ordered WGe0.75Si1.25 [Cm, #8], +2.4% (010) biaxial strain by r2SCAN -> theoretical band gap 0.00 eV
IrB2 [Pmmn, #59] by RPA@PBEsol (remark: doubtful: it includes the strain energy of another functional's geometry) -> formation energy -0.06 eV/atom
MgTl2Se4 [P-42m, #111] by SCAN (remark: doubtful: it includes the strain energy of another functional's geometry) -> formation energy -0.54 eV/atom
MnMoP2 [P63/mmc, #194] by PBEsol (remark: doubtful) -> spin polarisation near the Fermi level -16.28 %
PtAgRu6 [P2/m, #10] by HSE06 -> bulk modulus 282 GPa
HfV3O6 [R-3], -2.4% biaxial strain in the (0001) plane by PET-MAD-S 1.6 (machine-learned potential) -> energy relative to the unstrained cell 11.71 meV/atom, mean in-plane stress, positive in tension -6.413 GPa
Zr2Ir3CuSi4 [P-4m2] by r2SCAN -> bulk modulus 201 GPa
Pt5LiAg2 [I4/mmm], -3% biaxial strain in the (001) plane by r2SCAN -> density of states within about 0.2 eV of the Fermi level 0.600 states/eV per atom, energy relative to the unstrained cell 25.19 meV/atom, mean in-plane stress, positive in tension -9.273 GPa
ScAl6BN8 [P3m1, #156] by r2SCAN -> lattice constant a 3.095 Å, lattice constant c 19.98 Å, density 3.305 g/cm³, mean distance to the nearest neighbour 1.841 Å
C2N4O4S3 [C2/c, #15], at p = 4.5 GPa by r2SCAN+D3(BJ) -> electron effective mass 2.30 m_e
Y3FeIn [Pm-3m] by r2SCAN-L -> density of states within about 0.2 eV of the Fermi level 0.801 states/eV per atom
Ge3Sn8C [P3m1, #156], +1.5% (0001) biaxial strain by HSE06 -> theoretical band gap 0.00 eV